First-principles data

Compound  Symmetry  System  expt.  Theory  Remark  Result
α-GeSe  Pnma  Cu on Ge's site  -  DD-RSH-CAM  -  distance from the Cu atom to its nearest neighbour, Se (charge 0) 2.37 Å; displacement of the Cu atom from the lattice site (charge 0) 0.80 Å; distance from the Cu atom to its nearest neighbour, Se (charge -1) 2.37 Å; displacement of the Cu atom from the lattice site (charge -1) 0.91 Å
α-gallium sesquioxide  -  N<sub>O</sub> defect  Ga2O3 (β, C2/m): defect level above the valence band = 0.165 eV (film, for N, acceptor)  DD-RSH-CAM  the host's gap may be too wide; this method missed its lab check  transition level above valence band (0/-1) 3.26 eV; transition level below conduction band (0/-1) 2.64 eV
diamond cubic elemental silicon  Fd-3m  (v<sub>Si</sub>–v<sub>Si</sub>) defect complex, total magnetization (μB): 1 for q = +1, 0 for q = 0  -  HISS  may be a broken-symmetry spin state  mass-weighted displacement ΔQ between the charge states (+1/0) 1.81 amu^½ Å; largest displacement of an atom between the charge states (+1/0) 0.23 Å
stepped 4H-SiC(000-1) surface with bilayer steps, H-terminated except at the reaction site  -  reaction SiCl2(g) → SiCl2* (addition to dangling bonds; the Si atom bridges the two sites) at two neighbouring atoms of a step's edge (bare Si and bare Si), lateral cell area of 2.62 nm²  -  rev-vdW-DF2//r2SCAN+rVV10  not checked against measurements; a structure isn't fully relaxed; its electronic state is in doubt  reaction energy (from the separated reactants to the product) -3.25 eV
the gas-phase dissociation TiCl2(NMe2)2 → TiCl2(NMe2) + NMe2  -  -  -  r2SCAN-D4//ωB97X-D3(BJ)  not checked against measurements  bond dissociation energy at 0 K 3.19 eV
the gas-phase reaction RuCpCl(CO)2 → RuCl(CO)2 + Cp  -  -  -  ωB97M-V//PBE0-D3(BJ)  not checked against measurements  bond dissociation enthalpy at 298 K 345.4 kJ/mol; Gibbs energy of reaction at 298 K and 1 bar 280 kJ/mol; Gibbs energy of reaction at 500 K and 1 bar 236 kJ/mol; Gibbs energy of reaction at 700 K and 1 bar 192 kJ/mol
CH<sub>3</sub>CC(O)CHC(a) → CH<sub>3</sub>C(a) + CCHCO(a) on the ruthenium (0001) surface  -  -  -  rev-vdW-DF2  this method missed its lab check  activation barrier from the adsorbed reactant 0.33 eV
gas-phase reaction Ba(NEt2)2 → Ba(NEt2) + NEt2  -  -  -  a collision-limit estimate on PBE0-D3(BJ)  not checked against measurements  log10 of an upper bound on the high-pressure rate constant in s⁻¹ (200 °C) -8.4; log10 of an upper bound on the high-pressure rate constant in s⁻¹ (300 °C) -3.5; log10 of an upper bound on the high-pressure rate constant in s⁻¹ (400 °C) -0.1